Calculated properties

| Compound | Space group | Theory | Result |
|---|---|---|---|
| lutetium oxychloride (LuOCl) | Pmmn | r2SCAN | magnetic moment 0.00 μB per atom |
| GaZnIr<sub>4</sub>Mn<sub>2</sub> | R-3m | r²SCAN with spin-orbit coupling in second variation | orbital moment of the most magnetic atom in r2SCAN 0.062 μB |